First-principles data

Crystal, Space group, System, Method, VRH Poisson's ratio, Longitudinal sound velocity vl (polycrystalline) [km/s], "Speed of sound (shear waves, polycrystal) [km/s]", θD from elastic constants [K], measured
Mg₂Ge, #225, on the lattice of Mg2Sn, LDA, 0.081, 5.116, 3.454, 384.1, unstrained Mg2Ge (Fm-3m): Debye temperature = 363 K
BaSrTi₂O₆, #225, -, r²SCAN+rVV10, 0.232, 7.920, 4.677, 668.4, -